DFT (r2SCAN) predicts that Sc2SbTe in R-3m has a formation energy of -1.2 eV/atom.
r2SCAN+U gives Al₄FeZnO₈ in F-43m a formation energy of -2.9 eV/atom.
DFT (PBEsol) predicts that PbSc₂C in R-3m has a formation energy of -0.7 eV/atom.
DFT (r2SCAN) gives AlTa₃ in Pm-3n a formation energy of -0.2 eV/atom. In the lab, AlTa3 (phase not stated) shows a formation enthalpy of -37.2 kJ/mol, or -0.0964 eV/atom (298 K, Knudsen effusion mass spectrometry).
HSE06+D3 predicts that SnBaSeS₂ in Pnma has a formation energy of -1.3 eV/atom.
hybrid DFT (HSE06) predicts that kyanite (Al₂SiO₅) in P-1 has a formation energy of -3.1 eV/atom. In the lab, it shows a formation enthalpy of -2596 kJ/mol (kyanite, 298 K, calorimetry).
DFT (r2SCAN) gives Mn₃LiTe₄ in P-43m a formation energy of -0.6 eV/atom.
LAK gives Cu₂ThP₂ in P-3m1 a formation energy of -0.9 eV/atom.